DFT results

With DFT (PBEsol), we obtain for Ag1 Eu1 F1 S1 (P4/nmm, no. 129) a C$_{13}$ of 54.18 GPa, a C$_{33}$ of 96.39 GPa, a C$_{44}$ of 27.79 GPa, a highest spin magnetic moment among all atomic sites of 6.676 μ_B, a Hill-averaged Poisson ratio of 0.317 and a polycrystalline longitudinal elastic wave velocity v$_{l}$ of 3.946 km s⁻¹.
Calculations on W2RuNi (P4/mmm) with DFT (PBEsol) yield a C$_{13}$ of 223.7 GPa, a C$_{33}$ of 469.1 GPa, a C$_{44}$ of 182.8 GPa, a directionally averaged bare plasma frequency of 5.947 eV, a Drude plasma frequency for light polarized in the basal plane of 6.074 eV and a free-carrier plasma energy in the c direction of 5.685 eV.
Calculations on LaGaSe2 (R-3m) with WC yield a C$_{13}$ of 30.09 GPa, a C$_{33}$ of 58.18 GPa, a C$_{44}$ of 29.25 GPa, a Hill-averaged Poisson ratio of 0.271, a polycrystalline longitudinal elastic wave velocity v$_{l}$ of 3.631 km s⁻¹ and a speed of sound (shear waves, polycrystal) of 2.035 km s⁻¹.
Calculations on BaLiCu2 (R3m) with DFT (PBEsol) yield a C$_{13}$ of 17.61 GPa, a C$_{33}$ of 41.56 GPa, a C$_{44}$ of 7.18 GPa, a directionally averaged bare plasma frequency of 3.556 eV, a Drude plasma frequency for light polarized in the basal plane of 3.965 eV and a free-carrier plasma energy in the c direction of 2.547 eV.